Simulation summary

According to PBEsol on HSE06 geometries, an O–Ge defect pair (O<sub>i</sub>–Ge<sub>La</sub>) in hexagonal lanthanum oxide [P-3m1] (charge 0, spin 1/2, about C1 symmetry, nucleus: La with 7 O at 2.37 to 2.67 Å, 2.63 Å from the atom with the most spin) (remark: this charge is never the stable one; the isotropic part lacks core polarization) has an isotropic HFCC for lanthanum-139 of -9.60 MHz and a lanthanum-139 axial hyperfine parameter b (with A∥ = a + 2b) of 1.13 MHz.